Calculated properties

InAlSe2 (space group C2/c) by r2SCAN+rVV10 → computed band gap Eg 1.39 eV
V12PtMg5O36 (space group P-1) by DD-r2SCANH with spin-orbit coupling → computed band gap Eg 2.34 eV
SnPb7Te8 (space group P-1) by evGW0 → computed band gap Eg 0.97 eV
Co4NiTe10 (space group C2/m) by r²SCAN → computed band gap Eg 0.00 eV
BiRbO3 (space group R-3) by HSE06 → computed band gap Eg 2.59 eV
Sc4Ni5Mg10O21 (space group C2/m) by r2SCAN+U → computed band gap Eg 3.74 eV
TiNaRbGeO5 (space group Cmme) by HSE06 → computed band gap Eg 4.87 eV
Ca2Li2SiTe (space group Pmc2_1) by G0W0 with spin-orbit coupling → computed band gap Eg 0.87 eV
Al2NiNa (space group Cmcm) by r²SCAN → computed band gap Eg 0.00 eV
ThPd2La4Te8 (space group C2) by r2SCAN+rVV10 → computed band gap Eg 0.70 eV
HfMgLi2O4 (space group I-4m2) by HSE06 → computed band gap Eg 5.25 eV
stibnite Sb2S3 (space group Pnma) by r2SCAN+rVV10 → computed band gap Eg 1.47 eV [measured: band gap 1.62 eV]
Ge9Se2 (space group P-3m1) by DD-r2SCANH with spin-orbit coupling → computed band gap Eg 0.54 eV
BiGd3O6 (space group R-3m) by r²SCAN → computed band gap Eg 0.72 eV
HfAl2BaO6 (space group P-1) by r²SCAN → computed band gap Eg 5.57 eV
IrOsSiP7 (space group P2_1) by r²SCAN → computed band gap Eg 1.54 eV
TaF4 (space group I4/mmm) by HSE06 → computed band gap Eg 2.23 eV
K2NiF4-type Ca2SiO4 by DD-r2SCANH → computed band gap Eg 7.60 eV
PbCa3S4 (space group Cmmm) by HSE06 → computed band gap Eg 3.06 eV
AuBa4AsS3 (space group P6_3/mmc) by HSE06 → computed band gap Eg 0.00 eV
HgHSF (space group P21/m) by HSE06+D3 → computed band gap Eg 3.80 eV
Ba2(SO4)2·H2O (space group P2_1/m) by HSE06 → computed band gap Eg 7.42 eV
PF5 (space group P6_3/mmc) by DD-r2SCANH → computed band gap Eg 15.12 eV
Al6InCu7O14 (space group P6_3/m) by HSE06 → computed band gap Eg 3.17 eV
In2Si2O5 (space group Ibam) by HSE06 → computed band gap Eg 2.59 eV
Bi3NbO8 (space group P-1) by HSE06 → computed band gap Eg 2.12 eV
LaSb3S6 (space group P2_1/c) by HSE06 → computed band gap Eg 2.28 eV
CoSe (space group R3m) by GGA-PBEsol → computed band gap Eg 0.00 eV
SnHgF6 (space group R-3) by evGW0 → computed band gap Eg 6.64 eV
Pt2VN (space group R3m) by r²SCAN → computed band gap Eg 0.00 eV
NiMgLa2O6 (space group R-3) by HSE06 → computed band gap Eg 2.67 eV
CrCa16Cs15I16Br32 (space group Cm) by r2SCAN0 → computed band gap Eg 3.67 eV